{"formula": "Pt4Cu3B3", "sg": "I-43d", "xc": "DFT-r2SCAN", "heat of formation [eV/atom]": -0.21}
{"formula": "Pr2Mn2O3Se2", "sg": "I4/mmm", "xc": "DFT-r2SCAN", "heat of formation [eV/atom]": -2.44}
{"formula": "Mo4Fe2C", "sg": "Fd-3m", "xc": "DFT-r2SCAN", "heat of formation [eV/atom]": 0.03}
{"formula": "MnZrO3", "sg": "R3c", "xc": "r²SCAN+U", "heat of formation [eV/atom]": -3.06}